Simulation summary

Formula; Case; Method; Mean length of its Al-Al bonds to the surface (before the kick) [Å]; Length of its Cl-Al bond to the surface (before the kick) [Å]; Al-Cl bond length within the group (before the kick) [Å]; Total Bader charge of the group (before the kick) [e]; Bader charge of the kicked Al (before the kick) [e]; Mean Bader charge of the Al bonded to it (before the kick) [e]
initially bare Al(111), then modified (added Cl: 4.8 per nm²); recoil ejection of AlCl from the surface, kick along the outward normal to the group fragment of 1 Al and 1 Cl as a whole with ligands that it shared with its neighbours, which has 9 Al-Al and 1 Cl-Al bonds to the surface and whose Al lies 5.60 Å below the highest atom, 0.83 nm² cell at 0 K; r2SCAN meta-GGA; 2.88; 2.17; 2.75; -0.55; 0.29; 0.29